amorphous InGaZnO4 generated with a cooling rate of 270 K/ps, O atom (neighbours Ga at 1.84 Å (which has 5 O), Zn at 1.92 Å (4 O), In at 2.10 Å (5 O)), defect-free quenched configuration #3, spectral broadening 1 eV, measured ZnO peak used as the energy calibration standard / r2SCAN with a full core hole (remark: such values missed their lab check; a learned potential made the glass) / onset energy of the oxygen K-edge NEXAFS spectrum at the 0.25 Mb level: 531.50 eV / spectral centroid Ec of the oxygen K-edge absorption in the range 528 to 548 eV: 538.66 eV / energy of the 1st of 3 peaks in the oxygen K-edge X-ray absorption spectrum: 535.7 eV / energy of the 2nd of 3 maxima in the oxygen K-edge X-ray absorption spectrum: 540.1 eV / O K-edge absorption peak energy (3rd of 3 peaks): 545.4 eV